First-principles data

RbNa2CuO2 [I4/mmm, no. 139]; PET-MAD-S 1.6+D3(BJ) (machine-learned potential) (remark: without LO-TO splitting); ω_max(Γ) 615 cm⁻¹
CuIn3Sb2Te2 [P-4m2]; HISS; theoretical Eg (direct) 0.899 eV